Task: estimate the r2SCAN+rVV10 result for Bi4Sb3Te (space group R3m).
Answer: atomic volume 32.1 Å^3/atom

Task: estimate the HSE06 result for ordered Mg0.5Cd0.25Zn0.25S (space group I-42m).
Answer: calculated VBM–CBM gap 3.44 eV

Q: What does r2SCAN give for AlHf2Si2 (space group P4/mbm)?
A: The atomic volume is 16.6 Å^3/atom.

Task: estimate the r2SCAN, at 300 K with vibrations result for AgY2Zn16 (space group R3m).
Answer: r2SCAN volume at 300 K including vibrational effects 15.90 Å^3/atom